First-principles data

Compound	Space group	Case	Theory	Result
NiPt₁₋ₓFeₓ (x = 0.25)	P4/mmm	disordered solid solution	r2SCAN	mean abs. μ_spin in Ni spheres 0.91 Bohr magnetons; mean abs. μ_spin in Pt spheres 0.34 Bohr magnetons; mean abs. μ_spin in Fe spheres 3.28 Bohr magnetons
Be0.933V0.067Se	F-43m	random alloy	r2SCAN	mean abs. μ_spin in V spheres 2.32 Bohr magnetons
Cd0.5Mn0.5Se	P63mc	random alloy	r2SCAN+rVV10	mean abs. μ_spin in Mn spheres 4.27 Bohr magnetons
Cu₂Hg₀.₅Mn₀.₅SiS₄	Pmn2₁	disordered solid solution	r2SCAN	mean abs. μ_spin in Mn spheres 4.19 Bohr magnetons
LuVₓCo₁₋ₓO₃ (x = 0.75)	Pnma	disordered solid solution	r2SCAN+U	mean abs. μ_spin in V spheres 1.28 Bohr magnetons; mean abs. μ_spin in Co spheres 2.15 Bohr magnetons